Computed values

| crystal | symmetry | system | theory | surface energy γ [J m⁻²] |
|---|---|---|---|---|
| monoclinic Fe₂CoNi(010) surface | #8 | t_film = 3.8 Å | EAM (force field) | 1.95 |
| trigonal ordered Sc₀.₅In₀.₅N(112̄0) surface | #156 | t_film = 5.3 Å | DFT (PBEsol) | 1.60 |